According to r2SCAN, IrMg6 (Cmcm) has a C44 of 38.9 GPa, a C55 of 24.8 GPa and a C66 of 31.4 GPa. At the r2SCAN+U level, CoCaP2O7 (P-1) shows a C45 of 12.3 GPa, a C46 of -2.3 GPa and a C56 of 2.6 GPa.